{"compound": "H-covered Si(001)-2×1", "system": "reaction Ga(CH3)3(g) + H* → Ga(CH3)2* + CH4(g) (exchange with a surface group; the two bonds swap partners) at a surface Ge atom next to Si, 2.36 nm² cell", "method": "r2SCAN+rVV10", "Ga-Ge distance at the transition state (a bond that the reaction forms) [Å]": 2.75, "C-H distance at the transition state (a bond that the reaction forms) [Å]": 1.58, "Ga-C distance at the transition state (a bond that the reaction breaks) [Å]": 2.16, "Ge-H distance at the transition state (a bond that the reaction breaks) [Å]": 1.87, "lower bound on the transition state's imaginary frequency [cm-1]": 1060}